DFT results

We ran r2SCAN on a Ga atom (bonded to 5 O; 3.98 Å from the defect) at interstitial H (charge -1; as H on metal; nearest metals Zn at 1.8 Å, In at 1.9 Å, Zn at 2.5 Å, In at 3.4 Å and Zn at 3.5 Å) in a-InGaZnO<sub>4</sub> obtained at a quenching rate of 3 K ps⁻¹ (remark: not checked against measurements; a learned potential made the glass; usually not the lowest form at this charge; includes a lasting rearrangement of the glass; without the cell's charged background, about 0.2 eV higher per unit of positive charge; with the core hole its sign may differ) and found that its Ga 1s binding energy shift in the initial-state approximation, relative to the Ga mean in the pristine film is -0.11 eV and its initial-state Ga 1s core-level shift (CLS) from the same atom's binding energy in the pristine structure is -0.14 eV.